Within SevenNet-0 (machine-learned potential), ZnGaAlS2O2 in #5 is found to have a transverse speed of sound in a polycrystal of 2.807 km/s and an elastic Debye temperature of 361.2 K. Within PBEsol, ZnMoN2 in #194 is found to have a bulk modulus of 276 GPa.